DFT results

[r²SCAN] non-crystalline InGaZnO4 formed by cooling at 270 kelvin per picosecond, O atom (bonded to 2 In and 2 Zn; 3.34 Å from the defect) at an O vacancy holding two H (charge 0; as two H on metals; the missing O was bonded to 2 Ga and 1 Zn; nearest metals Zn at 1.8 Å, Ga at 2.0 Å, Ga at 2.2 Å, In at 3.6 Å and Zn at 3.7 Å) (remark: such values missed their lab check; a learned potential made the glass; includes a lasting rearrangement of the glass): NQCC C_Q for ¹⁷O = -3.21 MHz, asymmetry η_Q of the quadrupole coupling tensor = 0.21